Simulation summary

| formula | space group | method | remark | CBM effective mass [m_0] |
|---|---|---|---|---|
| SnCd<sub>3</sub>Si<sub>2</sub>O<sub>8</sub> | C2/m, #12 | PBEsol+U | - | 0.65 |
| ordered AlP<sub>0.625</sub>As<sub>0.375</sub> | Pm, #6 | DFT-LDA | doubtful | 0.31 |